Calculated properties

a (101) superlattice of rutile TiO2 and ZrO2 (2 and 2 cation planes in turn, stress-free, space group P21/c, the ideal rutile cell's axes, single domain at 0 K and fixed strain) was studied in r2SCAN+rVV10 with PBEsol's Born charges and ε∞ (remark: this method missed its lab check; undoped rutile TiO2 comes out much too soft), where its static relative permittivity εr (lowest principal value) equals 49.5, its middle principal value of the diagonalised static permittivity tensor equals 63.4 and its largest principal static dielectric constant equals 99.4. N_O in bixbyite indium oxide (charge +2, spin 1/2, about C1 symmetry, nucleus: O with 1 N at 1.39 Å and 2 In at 2.21 to 2.48 Å, 1.39 Å from the atom with the most spin) was studied in HSE06, where its isotropic ¹⁷O hyperfine constant A_iso equals -26.6 MHz, its ¹⁷O anisotropic HFCC A_aniso (A∥ = A_iso + 2A_aniso) equals -46.7 MHz, its ¹⁷O CQ equals -10.8 MHz, its EFG asymmetry (Vxx − Vyy)/Vzz equals 0.89, its net unpaired spin inside the atomic Voronoi polyhedron equals 0.256 electrons and its Ns↑ − Ns↓ in the atom's PAW sphere equals 0.005 electrons. Within PBEsol, a lone Co adatom at a square-microfaceted A step on Pd(111) (remark: the adatom is metastable, as it's lower once it enters or rearranges the surface) is found to have a total-energy difference, adatom at the base of the step minus adatom on the terrace of -1.013 eV. An ordered monolayer of the amine C8H19N (R-NH2 → RNH2*, R = octyl) on bare Ni(111) (5.5 molecules per nm², 2 per cell) was studied in BEEF-vdW on rev-vdW-DF2 geometries (remark: not checked against measurements), where its φ (uncoated substrate) equals 5.28 eV. An O atom (bonded to 1 Si at 1.63 Å and 1 Hf at 1.97 Å with an angle of 142°; 0.8 Å from the defect's centre; 0.8 Å into the amorphous SiO2 from the SiO2/Hf0.5Zr0.5O2 interface nearest the channel's lower face) at an O vacancy (charge 0; 0.8 Å into the amorphous SiO2 from the SiO2/Hf0.5Zr0.5O2 interface nearest the channel's lower face) in a stack of film of Hf₀.₅Zr₀.₅O₂ on SiO₂-covered Si(001) was studied in PBEsol ΔSCF on HSE06 geometries (remark: atoms' shifts narrowly missed their lab check; one small model of the interface; atoms move off their sites), where its O 1s BE shift vs. the same atom without the defect equals -1.48 eV, its initial-state O 1s binding energy shift relative to the same atom in the defect-free structure equals -0.96 eV and its core-hole screening contribution to the O 1s shift with respect to the same atom in the absence of the defect equals -0.52 eV. Within HSE06, an O vacancy near the interface of orthorhombic HfO2(100) on amorphous SiO2 (1.8 Å into the orthorhombic HfO2 from interface 1, at a site bonded to 3 Hf) (remark: one site in one model; a metastable level; this method missed its lab check) is found to have a vertical +1→0 CTL above the VBM of o-HfO₂ of 5.02 eV, a lattice relaxation energy following the vertical +1 → 0 transition of 1.05 eV, a vertical 0→+1 CTL above the VBM of o-HfO₂ of 2.90 eV, a lattice relaxation energy following the vertical 0 → +1 transition of 1.07 eV and a configuration coordinate displacement ΔQ for the +1/0 transition of 3.4 amu^½ Å. Within PBEsol on HSE06 geometries, P on In's site next to Si on In's site in zinc-blende InP [F-43m] (charge +2, spin 1/2, about Cs symmetry, nucleus: In with 4 P at 2.54 to 2.62 Å, 2.62 Å from the atom with the most spin, mean of 2 alike) (remark: the isotropic part lacks core polarization) is found to have an isotropic part of the ¹¹⁵In hyperfine interaction of -30.4 MHz and a b(¹¹⁵In) (A∥ = a + 2b) of 1.41 MHz. a free-standing β-Ga₂O₃ (010) slab (C2/m phase) with 7 cation layers (clean slab, indexed to a 12.2 × 3.0 × 5.8 Å bulk cell) was studied in r2SCAN+rVV10 (remark: not checked against measurements), where its mean d(M–O_2c) at the surface equals 1.83 Å, its average Bader charge of 2-fold coordinated surface O equals -1.19 e, its mean d(M–O_3c) at the surface equals 1.94 Å and its average Bader charge of 3-fold coordinated surface O equals -1.27 e.